Crystal & Symmetry & Method & Result \\
\hline
NbAuGa & P2$_{1}$/m, no. 11 & r2SCAN & interband imaginary permittivity ε″ at 0.5 eV 32; interband imaginary permittivity ε″ at 0.75 eV 24; interband imaginary permittivity ε″ at 1 eV 22; interband imaginary permittivity ε″ at 1.25 eV 23; interband imaginary permittivity ε″ at 1.5 eV 25; interband imaginary permittivity ε″ at 2 eV 24 \\
Ca5YGa6 & Immm & r2SCAN & interband imaginary permittivity ε″ at 0.5 eV 66; interband imaginary permittivity ε″ at 0.75 eV 30; interband imaginary permittivity ε″ at 1 eV 18; interband imaginary permittivity ε″ at 1.25 eV 16; interband imaginary permittivity ε″ at 1.5 eV 19; interband imaginary permittivity ε″ at 2 eV 18 \\
V$_{8}$Cr$_{2}$Co & C2/m, no. 12 & r2SCAN & interband imaginary permittivity ε″ at 3 eV 25; interband imaginary permittivity ε″ at 5 eV 9.6 \\
WCr$_{3}$ & Fm$\bar{3}$m, no. 225 & r2SCAN & interband imaginary permittivity ε″ at 3 eV 32; interband imaginary permittivity ε″ at 5 eV 18 \\
ZrInSn$_{2}$ & P4/mmm, no. 123 & r2SCAN & interband imaginary permittivity ε″ at 3 eV 17; interband imaginary permittivity ε″ at 5 eV 8.9 \\
Cu$_{6}$ZnSn & P$\bar{6}$m2, no. 187 & r2SCAN & interband imaginary permittivity ε″ at 3 eV 8.3; interband imaginary permittivity ε″ at 5 eV 6.6 \\
Sc$_{4}$Ru$_{3}$Cu & P4/mmm, no. 123 & r2SCAN & interband imaginary permittivity ε″ at 0.5 eV 78; interband imaginary permittivity ε″ at 0.75 eV 44; interband imaginary permittivity ε″ at 1 eV 30; interband imaginary permittivity ε″ at 1.25 eV 22; interband imaginary permittivity ε″ at 1.5 eV 16; interband imaginary permittivity ε″ at 2 eV 15 \\
Ca$_{2}$CuSi & Amm2, no. 38 & r2SCAN & interband imaginary permittivity ε″ at 0.5 eV 22; interband imaginary permittivity ε″ at 0.75 eV 15; interband imaginary permittivity ε″ at 1 eV 11; interband imaginary permittivity ε″ at 1.25 eV 17; interband imaginary permittivity ε″ at 1.5 eV 16; interband imaginary permittivity ε″ at 2 eV 12 \\
Ba$_{3}$Ag$_{2}$Au & Cmmm, no. 65 & r2SCAN & interband imaginary permittivity ε″ at 3 eV 7.3; interband imaginary permittivity ε″ at 5 eV 4.5 \\
Pd$_{2}$Pt$_{2}$P & Ccc2, no. 37 & r2SCAN & interband imaginary permittivity ε″ at 0.5 eV 103; interband imaginary permittivity ε″ at 0.75 eV 55; interband imaginary permittivity ε″ at 1 eV 41; interband imaginary permittivity ε″ at 1.25 eV 32; interband imaginary permittivity ε″ at 1.5 eV 27; interband imaginary permittivity ε″ at 2 eV 19 \\
CaCu$_{6}$Sn$_{6}$ & Immm, no. 71 & r2SCAN & interband imaginary permittivity ε″ at 3 eV 13; interband imaginary permittivity ε″ at 5 eV 6.6 \\
Y$_{2}$IrAl$_{8}$ & P4/mmm, no. 123 & r2SCAN & interband imaginary permittivity ε″ at 3 eV 17; interband imaginary permittivity ε″ at 5 eV 11 \\